* ilmenite-type zinc metatitanate (R-3), (0001) in-plane biaxial strain of +3%, no out-of-plane cell relaxation: mBJ computed minimum direct energy gap 4.023 eV; vs experiment: unstrained ZnTiO3 (R-3): band gap = 3.1 eV
* Ti2Ag (Fmmm): HSE06 computed band gap 0.00 eV
* SrO2 (strontium dioxide) (Pa-3): HSE06 crystal density 4.144 g/cm3, mean nearest-neighbour (NN) spacing 1.829 Å, unit cell dimension a 5.766 Å, average of the 6 shortest interatomic distances from the Sr site 2.529 Å; vs experiment: SrO2 (tetragonal, I4/mmm): density = 4.7 g/cm³
* Cu2ZnSiS2Se2 (Fmm2), pressurized to 12 GPa: LDA hole effective mass (harmonic mean over directions) 0.411 m_e
* MnFe2Ga3 (Cmmm): PET-OMat-S (machine-learned potential) formation enthalpy -0.10 eV atom⁻¹
* ordered Si2.5Sn1.5C (Cm), +1% [010] uniaxial strain: r2SCAN (remark: doubtful: the k-mesh, or the interpolation on it, may be too coarse) smallest first-neighbour distance of silicon 1.800 Å, distance from Si to its farthest first-shell neighbor 2.747 Å, mean strain normal to the load axis -0.354 %
* Ge3Si4C3 (R3m), at 6 GPa: r2SCAN near-Fermi-level density of states (DOS, window half-width ≈ 0.2 eV) 0.143 states/eV per atom
* Ag2CaGeS2Se2 (Fmm2): evGW0@r2SCAN computed minimum direct energy gap 2.364 eV
* InAl5SbAs5 (P3m1): r2SCAN computed band gap 1.00 eV
* PbCdF4 (P4/mmm): r2SCAN volume 15.1 A^3/atom
* Fe6Ga2N (P4/mmm): PBEsol unit cell dimension a 3.703 Å, unit-cell parameter c 7.050 Å, crystal density 8.389 g/cm3, mean nearest-neighbour (NN) spacing 2.150 Å, smallest first-neighbour distance of gallium 2.539 Å, distance from Ga to its farthest first-shell neighbor 2.621 Å
* Cd2MgSSe2 (P-3m1): PBEsol electron effective mass 0.22 m_e
* Hf2FeCu3Al2 (P3m1): HSE06 near-Fermi-level density of states (DOS, window half-width ≈ 0.2 eV) 0.603 states/eV per atom
* Mn2Cl2BrI (Cm), parallel magnetic moments: LDA largest single-site spin moment (m_max) 4.433 μB
* ZnAc2O4 (I4/mmm), (001) in-plane biaxial strain of +1%, no out-of-plane cell relaxation: AK13 computed minimum direct energy gap 4.273 eV
* Sn4SO7 (R3): WC computed minimum direct energy gap 0.450 eV